First-principles data

TiN(100) (clean surface), reaction [C6H5O]* + MoCl5 → Cl* + [C6H5O]MoCl4 at a full inhibitor layer of phenol (bound by phenol → C6H5O* + ½ H2; 5.6 per nm²), less one molecule per cell,, 1.78 nm² cell
functional: r2SCAN+rVV10
remark: not checked against measurements
reaction energy (from the separated reactants to the separated products): -0.58 eV

clean ruthenium (0001) surface, reaction Ru(tmm)(CO)3 → Ru(tmm)(CO)2* + CO* (Ru(tmm)(CO)3 = tricarbonyl(trimethylenemethane)ruthenium) at a full inhibitor layer of 1,3-diisopropylimidazol-2-ylidene (bound by IiPr → C9H15N2* + ½ H2; 1.9 per nm²), less one molecule per cell,, 1.57 nm² cell
functional: r2SCAN+rVV10
remark: not checked against measurements
reaction energy (from the separated reactants to the adsorbed products): -4.20 eV

amorphous TiO2 with 4.1 OH per nm², reaction O-H* + Ru(dmpd)2 → O-Ru(dmpd)* + Hdmpd (Ru(dmpd)2 = bis(2,4-dimethylpentadienyl)ruthenium), 1.46 nm² cell
functional: rev-vdW-DF2//r2SCAN+rVV10
remark: not checked against measurements; one patch of a glass that a learned potential made
reaction energy (from the separated reactants to the separated products, with the surface annealed): 0.34 eV

amorphous Si3N4 with 4.3 NH2 and 4.3 NH per nm², reaction Ru(tmm)(CO)3 → Ru(tmm)(CO)2* + CO (Ru(tmm)(CO)3 = tricarbonyl(trimethylenemethane)ruthenium) at a full inhibitor layer of pinacolborane (bound by HBpin + H* → BC6H12O2* + H2; 1.7 per nm²), less one molecule per cell,, 1.16 nm² cell
functional: HSE06-D3(BJ)//r2SCAN+rVV10
remark: not checked against measurements; its edge-sharing tetrahedra may be unusually reactive; one patch of a glass that a learned potential made; the slab has a lower form
reaction energy (from the separated reactants to the adsorbed products): -0.13 eV
reaction energy (from the separated reactants to the separated products): 0.25 eV

amorphous MoO3 with 4.1 OH per nm² (a model of molybdenum's native oxide), reaction O-H* + Mo(MeCp)(CO)2(NO) → O-Mo(CO)2(NO)* + MeCpH (Mo(MeCp)(CO)2(NO) = dicarbonyl(methylcyclopentadienyl)(nitrosyl)molybdenum), 1.46 nm² cell
functional: HSE06-D3(BJ)//r2SCAN+rVV10
remark: not checked against measurements; a structure isn't fully relaxed; one patch of a glass that a learned potential made
reaction energy (from the separated reactants to the separated products): 0.00 eV
desorption energy of the gaseous product: 0.98 eV

clean copper (110) surface, reaction HfCl4 → HfCl3* + Cl* at a full inhibitor layer of butanethiol (bound by BuSH → C4H9S* + ½ H2; 5.6 per nm²), less one molecule per cell,, 1.08 nm² cell
functional: optB88-vdW//r2SCAN+rVV10
remark: not checked against measurements; the inhibitors move aside, over an unknown barrier
reaction energy (from the separated reactants to the adsorbed products): -1.03 eV

clean cobalt (0001) surface, reaction Co(CO)3(NO) → O* + C3CoNO3*, 0.84 nm² cell
functional: optB88-vdW//r2SCAN+rVV10
remark: not checked against measurements
reaction energy (from the separated reactants to the adsorbed products, with the surface annealed): -4.32 eV

clean tungsten (110) surface, reaction [C4H9S]* + AlCl3 → Cl* + [C4H9S]AlCl2* at a full inhibitor layer of butanethiol (bound by BuSH → C4H9S* + ½ H2; 6.1 per nm²), 1.48 nm² cell
functional: optB88-vdW//r2SCAN+rVV10
remark: not checked against measurements; other bonds change too
reaction energy (from the separated reactants to the adsorbed products): 0.45 eV
reaction energy (from the separated reactants to the separated products): 2.25 eV